First-principles data

Mo$_2$NbTiN$_4$ (11-20) surface (No. 187), 5.7 Å thin film by vdW-DF-cx (remark: doubtful: it includes the strain energy of another functional's geometry) => surface energy 3.01 J/m²